First-principles data

We ran MACE-MPA-0 (machine-learned potential) on Hf₂ZrSnO₈ [P4̄2m, no. 111] and found that its energy of formation is -3.1 eV per atom. Experimentally, Ba2SiO4 (Pnma) has a formation enthalpy of -2287.8 kJ/mol (298 K). When orthorhombic Ba2SiO4 [Pnma] is calculated with DFT-PBEsol, the energy of formation is -3.1 eV per atom.